Simulation summary

[DFT (r2SCAN)] Bi2GeO5 [Cm]: electrons per atom (filled shells, Ge 4p) = 0.9, band centre from the valence band top (filled shells, Ge 4p) = -4.11 eV, electrons per atom (filled shells, O 2p) = 5.0, band centre from the valence band top (filled shells, O 2p) = -2.43 eV
[r2SCAN+U] CaLaMn₂O₆ (calcium lanthanum manganese oxide) [No. 31]: electrons per atom (filled shells, La 5d) = 1.2, band centre from the Fermi level (filled shells, La 5d) = -4.07 eV, electrons per atom (filled shells, La 4f) = 0.2, band centre from the Fermi level (filled shells, La 4f) = -3.04 eV, electrons per atom (filled shells, Mn 3d) = 4.8, band centre from the Fermi level (filled shells, Mn 3d) = -4.57 eV
[r2SCAN+rVV10] C22H18F4I2N2S2 [P-1]: electrons per atom (filled shells, S 3p) = 4.3, band centre from the valence band top (filled shells, S 3p) = -1.46 eV, electrons per atom (filled shells, I 5p) = 4.8, band centre from the valence band top (filled shells, I 5p) = -1.88 eV, electrons per atom (filled shells, F 2p) = 5.2, band centre from the valence band top (filled shells, F 2p) = -6.46 eV
[r2SCAN+U] ZnMnWO6 [P42nm]: electrons per atom (filled shells, Zn 3d) = 9.9, band centre from the valence band top (filled shells, Zn 3d) = -4.40 eV, electrons per atom (filled shells, Mn 3d) = 4.7, band centre from the valence band top (filled shells, Mn 3d) = -4.23 eV, electrons per atom (filled shells, W 5d) = 2.9, band centre from the valence band top (filled shells, W 5d) = -4.71 eV
[DFT (r2SCAN)] Na₃YIn₂O₆ (sodium yttrium indium oxide) [No. 12]: electrons per atom (filled shells, O 2p) = 5.1, band centre from the valence band top (filled shells, O 2p) = -1.24 eV
[DFT (r2SCAN)] RbThReN4 [P21/m]: electrons per atom (filled shells, Re 5d) = 4.2, band centre from the valence band top (filled shells, Re 5d) = -3.84 eV, electrons per atom (filled shells, N 2p) = 4.0, band centre from the valence band top (filled shells, N 2p) = -1.94 eV
[r2SCAN+rVV10] K₃In₃SnS₈ (potassium indium tin sulfide) [No. 166]: electrons per atom (filled shells, K 3p) = 6.0, band centre from the valence band top (filled shells, K 3p) = -12.97 eV, electrons per atom (filled shells, In 5s) = 0.9, band centre from the valence band top (filled shells, In 5s) = -5.48 eV, electrons per atom (filled shells, In 5p) = 1.6, electrons per atom (filled shells, Sn 5s) = 1.2
[DFT (r2SCAN)] CuCr5S8 [F-43m]: electrons per atom (filled shells, Cu 3d) = 9.6, band centre from the Fermi level (filled shells, Cu 3d) = -2.19 eV, electrons per atom (filled shells, Cr 3d) = 4.7, band centre from the Fermi level (filled shells, Cr 3d) = -2.55 eV, electrons per atom (filled shells, S 3p) = 4.7, band centre from the Fermi level (filled shells, S 3p) = -3.69 eV